{"compound": "cubic ordered Ga0.25Al0.75P", "space_group": "P-43m", "system": "Sc at the Ga position (ScGa), ordered alloy", "method": "r2SCAN with HSE06 band edges", "only stable charge state [e]": 0.00}
{"compound": "zinc blende ZnS", "space_group": "F-43m", "system": "Mn at the Zn position (MnZn)", "method": "r2SCAN with HSE06 band edges", "remark": "a further charge may be stable; this method missed its lab check", "only stable charge state [e]": 0.00}